First-principles data

Ni on the Si site at the (114)[1-10] symmetric tilt grain boundary in C11b WSi₂ (replacing Si at the most compressed boundary site, coverage of one solute atom per 0.82 nm²) was studied in r²SCAN (remark: not checked against measurements), where its solute segregation energy, referenced to a substitutional site in bulk WSi₂ (negative values favour segregation) equals -0.78 eV.